{"formula": "CaIr2In7", "sg": "I4/mmm", "case": "(100) surface, 9.1 Å film", "xc": "MS0", "electronic density of states near the Fermi level (within about 0.2 eV) [states/eV per atom]": 0.553}
{"formula": "ordered W0.25Mo0.75P1.5Sb0.25As0.25", "sg": "Cm", "xc": "HSE12s", "mean atomic volume [Å3/atom]": 15.4}
{"formula": "Sc5Co4Pd", "sg": "P4/mmm", "case": "(110) surface, 8.7 Å film", "xc": "EV93", "E_vac − EF [eV]": 3.40}
{"formula": "magnesium silver aluminum selenide (Mg2AgAlSe4)", "sg": "I-42m", "case": "(100) facet, slab thickness = 14.9 Å", "xc": "HSEsol", "IP [eV]": 6.54}
{"formula": "Pb6SSeTe4", "sg": "P1", "case": "In_Pb defect (next to 2 S and 4 Te), sublattice concentration 1/18", "xc": "r²SCAN+rVV10", "theoretical HOMO-LUMO gap [eV]": 0.000}
{"formula": "RuSn2 intermetallic", "sg": "I4/mcm", "case": "Au_Ru defect, sublattice concentration 1/8", "xc": "HSE06", "electronic density of states near the Fermi level (within about 0.4 eV) [states/eV per atom]": 0.378}
{"formula": "scandium titanium ruthenium silicide (Sc2TiRu3Si3)", "sg": "Cm", "case": "As_Si defect (next to 3 Ru, 4 Sc and 2 Ti), sublattice concentration 1/9", "xc": "AM05", "electronic density of states near the Fermi level (within about 0.4 eV) [states/eV per atom]": 0.449}
{"formula": "CaAu2AgAl2 intermetallic", "sg": "P-3m1", "case": "(11-20) facet, slab thickness = 4.4 Å", "xc": "r2SCAN", "remark": "doubtful", "electronic density of states near the Fermi level (within about 0.2 eV) [states/eV per atom]": 0.636}